Computed values

Ni8IrS8 in Fm-3m by r2SCAN => permittivity at 633 nm (ε1) 0.24, permittivity at 633 nm (ε2) 23
CaNi8In3 in R3m by r2SCAN => resistivity times mean free path along worst axis 51.5 ×10⁻¹⁶ Ω m²
K2AuPO4 in P2_1/m by r2SCAN => mean Bader basin volume (K) 19.7 Å³, mean Bader basin volume (Au) 26.7 Å³, mean Bader basin volume (P) 2.9 Å³, mean Bader basin volume (O) 16.6 Å³
Pd2Sn in Pnma by r2SCAN => field gradient Vzz (Sn) 10.0 ×10²¹ V/m², field gradient's asymmetry (Sn) 0.24
Ni2RhSn4 in R-3m by r2SCAN => permittivity at 633 nm (ε1) 2.6, permittivity at 633 nm (ε2) 18
Ba2RhGa7 in P-4m2 by r2SCAN => width of hyperbolic range 0.00 eV, mean interband ε2 from 800 to 2500 nm 35
huntite-type PrGa3(BO3)4 by HSE06 (remark: 4f levels left out) => calculated least direct gap 6.77 eV
CsPuTaO6 in Imma by r2SCAN => electron density of states mass 3.4 m_e, effective density of conduction states at 300 K 1.6e+20 per cm³, distance to the next conduction band of its spin 0.07 eV, hole mass 7.7 m_e, hole density of states mass 8.6 m_e, effective density of valence states at 300 K 6.3e+20 per cm³
YAu2 in I4/mmm by r2SCAN => electrons per atom (filled shells, Y 4d) 2.2, band centre from the Fermi level (filled shells, Y 4d) -3.02 eV, electrons per atom (filled shells, Au 5d) 9.6, band centre from the Fermi level (filled shells, Au 5d) -4.85 eV
WMoFeB2 in Imm2 by r2SCAN => field gradient Vzz (W) 2.02 ×10²¹ V/m², field gradient's asymmetry (W) 0.65, field gradient Vzz (Mo) 1.51 ×10²¹ V/m², field gradient's asymmetry (Mo) 0.14, quadrupole coupling size (Mo) 0.802 MHz, highest NQR line (Mo) 0.240 MHz
CaFe2Ge3 in Cmcm by r2SCAN => resistivity times mean free path along worst axis 112 ×10⁻¹⁶ Ω m²
Ac2O2(O2) in C2/m by r2SCAN => electron density of states mass 1.5 m_e, effective density of conduction states at 300 K 4.8e+19 per cm³, distance to the next conduction band 1.09 eV, hole mass 2.9 m_e, hole density of states mass 5.2 m_e, effective density of valence states at 300 K 3e+20 per cm³
La2Zn5Ge3 in Ibam by r2SCAN => mean Bader basin volume (La) 22.7 Å³, mean Bader basin volume (Zn) 16.3 Å³, mean Bader basin volume (Ge) 22.5 Å³
CoNi4Ga5 in P4/mmm by r2SCAN => interband ε2 (0.5 eV) 25, interband ε2 (0.75 eV) 22, interband ε2 (1 eV) 8.3, interband ε2 (1.25 eV) 7.8, interband ε2 (1.5 eV) 7.8, interband ε2 (2 eV) 9.6
AgPtTe4 in C2/m by r2SCAN+rVV10 => colour CIELAB (L*) 88, colour CIELAB (a*) -1, colour CIELAB (b*) 4, colour CIELAB (C*) 4
In(IO3)3 in R-3 by r2SCAN+rVV10 => calculated least direct gap 3.62 eV, calculated band gap with spin-orbit coupling 3.51 eV
C7H5I2O2Re in C2/m by r2SCAN+rVV10 shifted to the HSE06 gap => refractive index at long wavelengths 2.02, electronic permittivity 4.09, refractive index at 589 nm 2.11, birefringence at long wavelengths 0.142, birefringence at 589 nm 0.198, Abbe number 14
Rb2U2SnTe6 in C2/m by r2SCAN+rVV10 => electron density of states mass 8.8 m_e, effective density of conduction states at 300 K 6.5e+20 per cm³, distance to the next conduction band of its spin 0.00 eV, hole mass 12 m_e, hole density of states mass 12 m_e, effective density of valence states at 300 K 1e+21 per cm³
ZrIrCu4 in F-43m by r2SCAN => colour CIELAB (L*) 78, colour CIELAB (a*) -4, colour CIELAB (b*) -6, colour CIELAB (C*) 8
Ba2CaAu2 in P4/mbm by r2SCAN => permittivity at 633 nm (ε1) -7.6, permittivity at 633 nm (ε2) 9.0
FeIr in Pm-3m by r2SCAN => formation energy -0.20 eV per atom
GaOF in Fddd by r2SCAN shifted to the HSE06 gap => refractive index at long wavelengths 1.77, electronic permittivity 3.12, refractive index at 589 nm 1.79, birefringence at long wavelengths 0.021, birefringence at 589 nm 0.021, Abbe number 52
TaSe4At in P-1 by r2SCAN+rVV10 => formation energy -0.49 eV per atom
Sc4CPSe2 in P2/m by r2SCAN => interband ε2 (3 eV) 8.6, interband ε2 (5 eV) 10
La4AuSn8 in Pmm2 by r2SCAN => states at Fermi level with spin-orbit coupling 0.33 per eV per atom
ScMg2Pt2 in Pmmn by r2SCAN => resistivity times mean free path along worst axis 19.7 ×10⁻¹⁶ Ω m²
potassium tetrachlorocobaltate (K2CoCl4) in P2_1/m by r2SCAN+U+rVV10 => calculated band gap 3.67 eV
GdPdIn in P-62m by r2SCAN => log moment slope with log volume 0.09, hydrostatic bulk modulus 92.1 GPa
Sr3Ga2O6 in I4/mmm by GW (G0W0@r2SCAN) => calculated band gap 3.41 eV
PbUSiO6·H2O in P21/c by r2SCAN => mean Bader basin volume (Pb) 22.7 Å³, mean Bader basin volume (U) 14.2 Å³, mean Bader basin volume (H) 1.9 Å³, mean Bader basin volume (Si) 2.9 Å³, mean Bader basin volume (O) 15.3 Å³
orthorhombic Pr2NiO4 in Cmce by r2SCAN+U => electron effective mass 0.87 electron masses
LiLa3B2O8 in P-3m1 by r2SCAN => electron density of states mass 3.4 m_e, effective density of conduction states at 300 K 1.6e+20 per cm³, distance to the next conduction band 0.00 eV, hole mass 2.9 m_e, hole density of states mass 5.1 m_e, effective density of valence states at 300 K 2.9e+20 per cm³